Sc₈Se₆Te₅S (#6)
functional: vdW-DF-cx
remark: doubtful: it includes the strain energy of another functional's geometry
energy of mixing ΔE_mix (reference states: Sc₄Se₃Te₃ and Sc₄Se₃S₃, both in space group R3̄m): 5.849 meV per atom